{"formula": "Cu", "sg": "Fm-3m", "case": "F-N pair (F on Cu's site and interstitial N), 108-site supercell", "xc": "RPBE on rescaled r²SCAN geometries", "remark": "not checked against measurements; only an order of magnitude, with no vibrational entropy", "log₁₀ K_pair at 100 °C (dilute-limit equilibrium ratio of pair concentration to the product of isolated-solute concentrations, all per host atom)": 3.7, "log₁₀ K_pair at 400 °C (dilute-limit equilibrium ratio of pair concentration to the product of isolated-solute concentrations, all per host atom)": 2.2}